{"compound": "hexagonal MoNi5", "space_group": "P-62m", "method": "PBEsol", "bulk modulus [GPa]": 251}
{"compound": "Ti5CuAl4", "space_group": "P4/mmm", "method": "PBEsol", "bulk modulus [GPa]": 124}
{"compound": "monoclinic ordered Mg0.5Hg0.5Te", "space_group": "C2/c", "method": "PBEsol", "bulk modulus [GPa]": 19}
{"compound": "trigonal AlB2As2Sb", "space_group": "P3m1", "method": "r²SCAN", "bulk modulus [GPa]": 96}
{"compound": "monoclinic WSb2S", "space_group": "C2/m", "method": "PBEsol", "bulk modulus [GPa]": 57}
{"compound": "BaTaSbO6", "space_group": "P312", "method": "PBEsol", "bulk modulus [GPa]": 92}
{"compound": "orthorhombic ordered Mg0.5Zn0.5Al2O4", "space_group": "Amm2", "method": "PBEsol", "bulk modulus [GPa]": 212}
{"compound": "orthorhombic ordered Rb0.5Li0.5Br", "space_group": "Immm", "method": "PBEsol", "bulk modulus [GPa]": 17}
{"compound": "Sc6Rh5Ge", "space_group": "Immm", "method": "PBEsol", "bulk modulus [GPa]": 141}
{"compound": "monoclinic Co5PtAl8", "space_group": "P2/m", "method": "PET-OMat-S (machine-learned potential)", "bulk modulus [GPa]": 145}
{"compound": "trigonal AuCuSn2", "space_group": "P-3m1", "method": "PET-OMAD-S (machine-learned potential)", "bulk modulus [GPa]": 83}
{"compound": "orthorhombic Ti2WCo", "space_group": "Cmmm", "method": "EAM (force field)", "bulk modulus [GPa]": 166}